Simulation summary

We ran PBEsol on a FeB-type YNi(010) slab (10.3 Å film) and found that its work function is 3.4 eV.